| Compound | Case | Method | Remark | Result |
|---|---|---|---|---|
| a-InGaZnO₄ (cooling rate 270 K/ps) | H atom (neighbours Zn at 1.66 Å (which has 3 O), Zn at 1.66 Å (3 O); nearest O at 2.66 and 2.76 Å) at an O vacancy holding one H (charge -1; as H on metal; the missing O was bonded to 1 In and 3 Zn; nearest metals In at 1.6 Å, In at 1.8 Å, Zn at 2.0 Å, Zn at 3.6 Å and In at 3.9 Å) | LAK on r2SCAN geometries | such values missed their lab check, which had only other elements; a learned potential made the glass; metals trap two of the electrons, and in HSE06 such forms are almost never as stable as charge +1; includes a lasting rearrangement of the glass | quadrupole coupling C_Q of ²H 0.067 MHz; field-gradient asymmetry η 0.47 |
| α-cristobalite SiO2(101) with 4.9 single silanols per nm² | O atom (bonded to C and Hf; one of 4 alike) of intact adsorbed Hf(OiPr)4, coverage 0.61 per nm² | PBEsol ΔSCF on r2SCAN+rVV10 geometries | its lab check passed, but had no case like this; at best metastable, as a reacted form is lower | core-level O 1s binding energy (from the vacuum level of the adsorbate-free surface, calibrated to one measured line) 536.32 eV; core-level O 1s binding-energy shift (relative to the substrate's own line) -1.62 eV |